DFT results

formula & system & functional & remark & result \\
\hline
a stack of WSe2, MoSe2 and WSe2 (bottom to top) in AbA CaC AbA stacking & sites lettered from the bottom, anions in capitals, strained to a common lattice & rev-vdW-DF2 with spin-orbit coupling & not checked against measurements & valence band maximum relative to the vacuum above (at K) -5.077 eV; share of the valence band maximum on layer 1 from the bottom 49 %; share of the valence band maximum on layer 2 from the bottom 1 %; share of the valence band maximum on layer 3 from the bottom 49 %; conduction band minimum relative to the vacuum above (at 0.56 of the way from Γ to K) -4.178 eV; share of the conduction band minimum on layer 1 from the bottom 17 % \\
the reaction Ru(EtCp)(dmpd)* → Ru(cyclo[C(CHCH3)CHCHCHCH])(dmpd)* + H* on Ru(0001) precovered with 0.6 (EtCp) per nm² & 1.59 nm² cell, dmpd: 2,4-dimethylpentadienyl & harmonic transition-state theory on r²SCAN+rVV10//rev-vdW-DF2 & the same calculation in rev-vdW-DF2 missed its lab check on clean surfaces' barriers; any barrier to entering the layer is left out; may be too fast, as any rise to the separated fragments isn't counted & log10 of the reaction probability per collision from the gas (300 °C, if the layer doesn't block it) 0.0 \\
reaction chain-C6* → 2 CCC* on Co/Si-terminated CoSi(100) & chain-C6: a chain of bare carbon atoms & optB88-vdW//rev-vdW-DF2 & the same calculation in rev-vdW-DF2 missed its lab check; the barrier may be far too high, as the path may not begin at the reactant's lowest pose & activation barrier from the adsorbed reactant 1.91 eV \\
bare cubic TaN(100), distorted & surface Ta atom (bonded to 5 N, and to F of the adsorbate; 0.5 Å below the adsorbate-free surface's top heavy atom; one of 2 alike) beside reacted CF4 (split into CF2 (on Ta) and 2 × F (on Ta)), coverage 0.65 per nm² & r²SCAN+rVV10 & the thin slab distorts; the surface is metastable, as it has a lower form; other products may be lower & shortest bond length Ta-N 2.19 Å; longest bond length Ta-N 2.34 Å; bond length Ta-F (to the adsorbate) 1.91 Å \\